DFT results

With HSE06, we obtain for C2H12F5N6Sb (C2/m) a computed band gap of 6.28 eV.
With r²SCAN, we obtain for Y5In (P4/mmm) a computed band gap of 0.00 eV.
With r²SCAN, we obtain for La3MgNi2 (P4/mmm) a computed band gap of 0.00 eV.
With HSE06, we obtain for Ra2CdAs2 (Cmc21) a computed band gap of 0.73 eV.
With r2SCAN+rVV10, we obtain for CsRb2Bi2Br9 (P-3m1) a computed band gap of 2.74 eV.
Calculations on SmYS2Br2 (Pmm2) with HSE06 (remark: 4f levels left out) yield a computed band gap of 3.75 eV.
Calculations on Ca3AlN3 (Cmce) with HSE06 yield a computed band gap of 3.31 eV.
Calculations on PmSnSbO6 (P-31c) with HSE06 (remark: 4f levels left out) yield a computed band gap of 5.00 eV.
With HSE06, we obtain for CsGeSbBr6 (P312) a computed band gap of 3.47 eV.
With HSE06, we obtain for Na2CaGdF8 (I-4m2) a computed band gap of 0.00 eV.
With HSE06, we obtain for Ba2PbTe3 (Immm) a computed band gap of 2.21 eV.
With r2SCAN+U, we obtain for Ba3Cr2PuO9 (P-3m1) a computed band gap of 0.68 eV.